Simulation summary

Compound & Case & Theory & Remark & Result \\
\hline
Rh(C2H4)2(acac) adsorbed on Rh(111) precovered with 23.5 B per nm² & 1.57 nm² cell, acac: acetylacetonate & rev-vdW-DF2 & an adsorbed state may be short-lived; the layer has a lower arrangement that the search missed; the search may have missed a lower arrangement of the layer & q_Bader(ads) 0.09 e; work function change upon adsorption, ΔΦ -1.19 eV; highest harmonic wavenumber of the adsorbate 3135 cm^-1 \\
H-covered Ge(111) & reaction Si2H6(g) + H* → Si2H5* + H2(g) (exchange with a surface group; the molecule's Si atom gives one of its own H atoms to the leaving group, and takes the surface's) at a surface Ge atom, 1.25 nm² cell & transition-state theory on rev-vdW-DF2//r2SCAN+rVV10 & not checked against measurements & log10 of the reaction rate per free site in s⁻¹ from the gas at 1 Torr and 300 °C -11.9; log10 of the reaction rate per free site in s⁻¹ from the gas at 1 Torr and 400 °C -9.4; log10 of the reaction rate per free site in s⁻¹ from the gas at 1 Torr and 500 °C -7.6; log10 of the rate constant in s⁻¹ from the adsorbed state at 300 °C -3.7; log10 of the rate constant in s⁻¹ from the adsorbed state at 400 °C -1.1 \\